First-principles data

With DFT-r2SCAN, we obtain for orthorhombic As2HfTe2Ti (Imm2, No. 44) a wavelength of the reflectance dip of 530 nm and a R_min at the reflectivity dip of 46 %.